Calculated properties

Cu2TlSe2 (I4/mmm, No. 139), +2.4% (100) biaxial strain by PW91 => density of states N(E) averaged over approximately E_F ± 0.2 eV 0.448 states/eV per atom